{"formula": "wurtzite-structure AlN with 41.7% of its cation sites occupied by Sc", "case": "(0001) film biaxially strained by +1%, one Al28Sc20N48 SQS, P reversal in 48 f.u., lowest path found, path unconstrained", "xc": "HSE06 on r2SCAN+rVV10 geometries", "remark": "not checked against measurements", "switching barrier [meV per formula unit]": 43.3}
{"formula": "β-ZrF4 (100) surface", "case": "reaction Zr* + 4 F* + 2 PMe3(g) → Zr vacancy + ZrF4(PMe3)2(g) at a top Zr atom (originally bonded to 6 F), 1.54 nm^2 surface supercell", "xc": "rev-vdW-DF2//r2SCAN+rVV10", "remark": "not checked against measurements", "overall reaction energy per atom removed [eV]": 1.15}
{"formula": "the reaction Ru(acac)2(CO)2* → Ru(acac)(CO)2* + acac* on Ru(0001) precovered with 5.7 NH per nm²", "case": "1.59 nm² cell, acac: acetylacetonate", "xc": "RPBE//rev-vdW-DF2", "remark": "DFT didn't follow the whole path; the reactant is unbound in this method, so this means little", "activation barrier from the adsorbed reactant [eV]": 0.57}
{"formula": "substitutional Ag on Co sites at the Σ11 (113)[1-10] STGB in fluorite CoSi2", "case": "solute concentration per unit boundary area: 1.07 nm⁻²", "xc": "r2SCAN + Landauer transport", "remark": "this method missed its lab check on pure metals' clean boundaries; may not be converged", "specific resistance added to the clean boundary's [fΩ m²]": 0.3, "specific resistance [fΩ m²]": 2.29, "mean electron reflection probability [%]": 64.7, "Landauer conductance per area [×10¹⁵ S/m²]": 0.2828}
{"formula": "quartz (O2Si)", "sg": "#154", "case": "Na(i)-B(Si) complex, charge 0, atom: Na with 6 O at 2.14 to 2.54 Å and 1 B at 2.64 Å, part of the defect", "xc": "HSE06 ΔSCF on r2SCAN geometries", "remark": "such values missed their lab check, which had only other elements", "core-level Na 1s binding-energy shift (relative to interstitial Na at charge +1) [eV]": -1.41}
{"formula": "the aqueous cleavage of the Si-H bond of Si(OSiH3)3-H (a cluster model of silicon's native oxide) by water (helped by HF)", "case": "3 further explicit waters, etchant at 1 mol/L, associative path", "xc": "LC-ωPBE-D3(BJ)/SMD//B3LYP-D4", "remark": "this method missed its lab check", "Gibbs energy barrier at 25 °C (largest rise from the reactants or any minimum reached first) [kJ/mol]": 113.4, "log10 of the Eyring rate per bond in s⁻¹ (25 °C, 1 mol/L of etchant)": -7.1}
{"formula": "baddeleyite-type HfO2", "case": "H(i)-N(O) complex, charge -1, spin 1/2, on the O site with 3 Hf at a mean 2.08 Å, about C1 symmetry, nucleus: Hf with 7 O at 2.06 to 2.24 Å, 3.38 Å from the atom with the most spin", "xc": "r2SCAN on HSE06 geometries", "remark": "hardly checked against measurements for such a metal; this charge is never the stable one; the orbital term is left out, and may be large; the isotropic part lacks core polarization", "isotropic ¹⁷⁷Hf hyperfine coupling a [MHz]": 11.8, "axial ¹⁷⁷Hf hyperfine coupling b (A∥ = a + 2b) [MHz]": -0.88}
{"formula": "an adlayer of SiH on Rh(111)", "case": "1.01 nm² cell", "xc": "rev-vdW-DF2", "remark": "lies above a mixture of thinner and denser layers in rev-vdW-DF2", "mean formation energy per adsorbate (13.9 per nm², against SiH4(g) and H2(g)) [eV]": -1.17}
{"formula": "C2H6* → C2H5* + H* on Mo(110)", "xc": "optB88-vdW//rev-vdW-DF2", "remark": "the same calculation in rev-vdW-DF2 missed its lab check", "activation barrier from the adsorbed reactant [eV]": 0.76, "energy of the transition state relative to the gas-phase reactant [eV]": 0.46}
{"formula": "bare W(110)", "case": "Mo(CO)6 adsorbed on a full inhibitor layer of ethanol (bound by EtOH → C2H5O* + ½ H2; 6.7 per nm²), less one molecule per cell,, 1.48 nm² cell", "xc": "transition-state theory on optB88-vdW//r2SCAN+rVV10", "remark": "not checked against measurements; the reference layer relaxed to a lower form; with estimated vibrations", "log10 of the rate constant of molecular desorption in s⁻¹ (150 °C)": 12.8}
{"formula": "amorphous In-Ga-Zn-O (In:Ga:Zn = 5:1:6)", "case": "O atom (neighbours In at 2.07 Å (which has 5 O), In at 2.07 Å (5 O), In at 2.12 Å (5 O); 2.74 Å from the defect) at an O vacancy (charge +2; the missing O was bonded to 1 In, 1 Ga and 1 Zn; nearest metals Zn at 2.4 Å, Ga at 2.7 Å, In at 2.8 Å, Zn at 3.2 Å and Zn at 3.3 Å)", "xc": "r2SCAN ΔSCF", "remark": "not checked against measurements; a learned potential made the glass; without the cell's charged background, about 0.2 eV higher per unit of positive charge", "core-level O 1s binding-energy shift (relative to its element's mean in the defect-free film) [eV]": -0.10}
{"formula": "diamond cubic Si", "sg": "Fd-3m", "case": "Te on Si's site next to interstitial O, charge +1, Cs symmetry", "xc": "HSE06 at r2SCAN's lattice", "mean distance from O to 2 Si neighbours (for the defect's O, 64-site cell, one k-point) [Å]": 1.611}
{"formula": "monoclinic O2Zr", "case": "Cl(O) center, most stable geometry for each charge state", "xc": "DD-r2SCAN", "remark": "not checked against measurements", "transition level above valence band (0/-1) [eV]": 5.64, "pressure coefficient of the transition level's height above the valence band (0/-1) [meV/GPa]": 17, "pressure coefficient of the transition level's depth below the conduction band (0/-1) [meV/GPa]": -15}
{"formula": "Ti(N(CH3)2)Cp adsorbed on Si-terminated C54-TiSi2(111)", "xc": "rev-vdW-DF2", "C-C bond length within the adsorbate [Å]": 1.42}
{"formula": "Al2O3-covered GaN(0001)", "case": "Ga atom (bonded to 3 N at 1.99 to 2.03 Å and 1 Al at 2.69 Å; 1.6 Å from the defect's centre; 0.7 Å into the GaN from the interface at the Ga face (0001) of GaN) at an O vacancy (charge 0; 0.8 Å into the amorphous Al2O3 from the interface at the Ga face (0001) of GaN) in a stack", "xc": "HSE06 hybrid DFT", "remark": "one small model of the interface; the glass has partly ordered", "intrinsic-atomic-orbital (IAO) charge of Ga (ground state) [e]": 0.46}
{"formula": "gas-phase silylation Pt(MeCp)(CH3)3 + Si2H6 → Pt(MeCp)(SiH3)(CH3)2 + SiH3CH3", "xc": "r2SCAN-D4//ωB97X-D3(BJ)", "remark": "not checked against measurements", "reaction enthalpy at 298 K [kJ/mol]": -112.8}
{"formula": "CH3NH adsorbed on Al/Ir-terminated IrAl(110)", "xc": "rev-vdW-DF2", "shortest bond from adsorbate N to surface Al [Å]": 1.95, "shortest bond from adsorbate N to surface Ir [Å]": 2.20, "C-H bond length within the adsorbate [Å]": 1.10, "C-N bond length within the adsorbate [Å]": 1.47, "N-H bond length within the adsorbate [Å]": 1.02}
{"formula": "gas-phase reaction Al(acac)I2 → Al(CH3C(O)CHC(CH2)O)I2 + H", "case": "acac: acetylacetonate", "xc": "RPBE//PBE0-D3(BJ)", "remark": "not checked against measurements", "reaction enthalpy at 298 K [kJ/mol]": 359.1}
{"formula": "wurtzite AlN", "case": "H(i)-V(N) complex, charge -1, spin 1/2, about C1 symmetry, nucleus: N with 4 Al at 1.87 to 1.90 Å, 1.9 Å from the atom with the most spin", "xc": "r2SCAN on HSE06 geometries", "quadrupole coupling eQVzz/h of ¹⁴N [MHz]": -0.13, "net spin on the atom (in its Voronoi cell) [electrons]": 0.060}
{"formula": "heavily doped Ge (Fd-3m) with Sn substituting for 1.56% of the host atoms (6.8×10²⁰ cm⁻³)", "case": "neutral dopants on a regular lattice, r2SCAN cell of the dopant-free crystal, SOC off, L valley used for the CBM", "xc": "HSE06 on r2SCAN geometries", "remark": "this method missed its lab check; other states lie between the host-like edges; the band edge that is followed isn't the host's outermost in this method", "computed change in the band gap on doping (between the host-like band edges) [eV]": -0.002}
{"formula": "interstitial H atom in a stack of amorphous HfO2 between two W(110) electrodes, with 6.2 excess O atoms per nm²", "case": "at interface 1, 1.2 Å away from the last atomic plane of the electrode, 8.8×10¹³ cm⁻²", "xc": "HSE06 hybrid DFT", "remark": "one site in one model; only its sign was checked against measurements", "shift of the electron barrier (positive if the effective work function rises) [eV]": 0.01}
{"formula": "amorphous Al2O3 with 7.2 OH per nm²", "case": "reaction O-[C2H5]* + MoCl5 → O-MoCl4* + [C2H5]Cl at a full inhibitor layer of iodoethane (bound by EtI + H* → C2H5* + HI; 4.5 per nm²), 1.11 nm² cell", "xc": "HSE06-D3(BJ)//r2SCAN+rVV10", "remark": "not checked against measurements; from a constrained structure, not a true saddle; one patch of a glass that a learned potential made; the slab has a lower form", "transition-state energy (relative to the separated reactants) [eV]": 1.77, "activation barrier (from the adsorbed state) [eV]": 3.06}
{"formula": "an isolated pair of neutral Cu and Cd atoms", "case": "lowest electronic state found, spin-unrestricted", "xc": "scalar-relativistic r2SCAN", "net number of unpaired spins (0.3 Å apart)": 1, "net number of unpaired spins (0.35 Å apart)": 1, "net number of unpaired spins (0.4 Å apart)": 1, "net number of unpaired spins (0.45 Å apart)": 1, "net number of unpaired spins (0.5 Å apart)": 3, "net number of unpaired spins (0.6 Å apart)": 1}
{"formula": "Al(OiPr)3 adsorbed on bare Cu(111)", "case": "coverage 0.67 × 10¹⁴ cm⁻², molecular state", "xc": "r2SCAN+rVV10", "remark": "this method missed its lab check; counts from the monomer, though the vapour can be largely dimers", "adsorption energy (negative if bound) [eV]": -2.27}
{"formula": "oxidative attack of aqueous H2O2, accompanied by the H3O⁺ ion, on the Ga–As bond of the Ga(OH)2(H2O)-AsH2 cluster representing GaAs", "case": "3 extra explicit H2O, preassociated etchant at 1 mol/L, multistep oxidation", "xc": "ωB97M-V/SMD//B3LYP-D4", "remark": "this method missed its lab check; probably too high, as this functional overestimates saddles with a long O-O bond; includes the metal's uptake of water; the metal may hold too few waters", "electronic energy of the first transition state relative to the separated reactants (As-O forms, O-O breaks and H transfer) [kJ/mol]": 27.8}
{"formula": "dissociative electron attachment to gas-phase SnCl2(NH2)2 yielding SnCl(NH2)2⁻ + Cl", "xc": "B2GP-PLYP-D3(BJ)//ωB97X-D3(BJ)", "remark": "not checked against measurements", "thermochemical threshold energy at 0 K [eV]": 0.95}
{"formula": "a-InGaZnO (In:Ga:Zn = 1:2:1) with one O atom replaced by N", "case": "site: O, original coordination: 2 Zn (1.87, 1.91 Å) + 1 In (1.99 Å), Fermi level: CBM, reference states: ½N2 and ½O2", "xc": "DD-PBE0", "remark": "a learned potential made the glass; not checked against measurements, and a related check on crystals missed; a single hole may be bound too weakly; one site in one model; includes a lasting rearrangement of the glass", "formation energy (charge 0) [eV]": 4.25}
{"formula": "gas-phase reaction TiCl3(Me-amd) → TiCl2(Me-amd) + Cl", "case": "Me-amd: N,N'-dimethylacetamidinato", "xc": "PBE0-D3(BJ)", "bond dissociation enthalpy at 298 K [kJ/mol]": 322.4, "reaction entropy at 298 K and 1 bar [J/(mol K)]": 131}
{"formula": "the gas-phase reaction SiHMe3 + HF → SiHMe2F + CH4", "xc": "ωB97M-V//PBE0-D3(BJ)", "remark": "not checked against measurements; the barrier from the reactants' complex may be much higher", "activation enthalpy at 298 K (one step, from separated reactants) [kJ/mol]": 143.7, "Gibbs energy of activation at 298 K and 1 bar (one step, from separated reactants) [kJ/mol]": 184, "Gibbs energy of activation at 500 K and 1 bar (one step, from separated reactants) [kJ/mol]": 213, "Gibbs energy of activation at 700 K and 1 bar (one step, from separated reactants) [kJ/mol]": 241}
{"formula": "the reaction Ni(acac)2(g) + 2 SiH3N(CH3)2(g) → NiSi2(s) + 2 CH3NCH2(g) + 3 C2H2(g) + 4 CO(g) + 8 H2(g)", "case": "acac: acetylacetonate", "xc": "r2SCAN+rVV10//rev-vdW-DF2", "remark": "this method missed its lab check, putting depositions too far uphill", "electronic reaction energy [eV]": 16.44, "reaction free energy with each gas at 1 bar (200 °C) [eV]": 5.23, "reaction free energy with each gas at 1 bar (300 °C) [eV]": 3.29, "reaction free energy with each gas at 1 bar (400 °C) [eV]": 1.33}
{"formula": "CpH adsorbed on Sc/Si-terminated ScSi(010) (axes c < a < b)", "xc": "optB88-vdW//rev-vdW-DF2", "remark": "the same calculation in rev-vdW-DF2 missed its lab check", "adsorption energy (negative if bound) [eV]": -1.49, "formation energy (against CH4(g) and H2(g)) [eV]": 4.49}
{"formula": "Cu/HfN/Cu trilayer of fcc Cu(111) and rock-salt HfN(001), the HfN being 4 atomic planes thick", "case": "bottom electrode first and aligned with the top one, 15:8:15 matched surface cells, up to 1.8% strain, close-packed rows parallel", "xc": "RPBE", "remark": "the same calculation in r2SCAN missed its lab check; an idealized interface", "work of adhesion (between the HfN and the upper Cu) [J/m²]": 1.28}